Computed values

At the HSE06 hybrid DFT level, TaO2(NO3) (space group No. 71) shows a calculated smallest direct gap of 4.52 eV, a calculated fundamental gap including spin–orbit effects of 4.51 eV, a D_calc of 3.47 g/cm3 and a formation energy with respect to competing phases of 75 meV atom⁻¹.
At the HSE06 hybrid DFT level, CsRb2SeF (space group No. 33) shows a calculated smallest direct gap of 2.92 eV and a calculated fundamental gap including spin–orbit effects of 2.83 eV.
At the HSE06 hybrid DFT level, trizinc tellurate (space group No. 148) shows a calculated smallest direct gap of 3.50 eV.
According to HSE06 hybrid DFT, Na5WSbSe2S6 (space group No. 82) has a calculated smallest direct gap of 2.52 eV.
At the HSE06 hybrid DFT level, InGaTe2 (space group Pbca) shows a calculated smallest direct gap of 1.12 eV and a calculated fundamental gap including spin–orbit effects of 0.94 eV.
At the HSE06 hybrid DFT level, CsScO2 (space group P4/nmm) shows a calculated smallest direct gap of 5.26 eV.
According to HSE06 hybrid DFT, Rb2SnP2 (space group No. 72) has a calculated smallest direct gap of 2.27 eV and a calculated fundamental gap including spin–orbit effects of 1.99 eV.
At the HSE06 hybrid DFT level, Mo2Re3O2N8H5 (space group No. 8) shows a calculated smallest direct gap of 1.30 eV.
According to HSE06 hybrid DFT, thortveitite-type cadmium pyrovanadate has a calculated smallest direct gap of 4.20 eV.
According to HSE06 hybrid DFT, CsKAu2 (space group No. 59) has a calculated smallest direct gap of 0.26 eV and a calculated fundamental gap including spin–orbit effects of 0.23 eV.
According to HSE06 hybrid DFT, Cs2HfI4Br2 (space group No. 44) has a calculated smallest direct gap of 3.10 eV and a calculated fundamental gap including spin–orbit effects of 2.79 eV.
At the HSE06 hybrid DFT level, Be4B6O13 (space group No. 217) shows a calculated smallest direct gap of 8.61 eV, a D_calc of 3.04 g/cm3 and a formation energy with respect to competing phases of 47 meV atom⁻¹.
According to HSE06+D3, Ga3As2P (space group No. 36) has a calculated smallest direct gap of 1.75 eV, a calculated fundamental gap including spin–orbit effects of 1.66 eV, a D_calc of 5.09 g/cm3 and a formation energy with respect to competing phases of 15 meV atom⁻¹.
According to HSE06 hybrid DFT, rhodium diselenide (space group No. 62) has a calculated smallest direct gap of 0.89 eV.
According to HSE06 hybrid DFT, K6Mo2O9 (space group No. 225) has a calculated smallest direct gap of 3.10 eV and a calculated fundamental gap including spin–orbit effects of 3.09 eV.
At the HSE06 hybrid DFT level, Sc4Hf3O12 (space group No. 2) shows a calculated smallest direct gap of 6.09 eV.